Computed values

Q: What does r2SCAN give for Ba2CaPd4Ge3 (space group P-4m2)?
A: The formation energy is -0.70 eV atom⁻¹.

Q: What does r2SCAN give for Ti4Zn3 (space group #191)?
A: The formation energy is -0.20 eV atom⁻¹.

Q: What does r2SCAN+rVV10 give for Ge3SiTe4 (space group #31)?
A: The formation energy is 0.04 eV atom⁻¹.

Task: estimate the r2SCAN result for Er2(CO3)3 (space group I213).
Answer: formation energy -2.45 eV atom⁻¹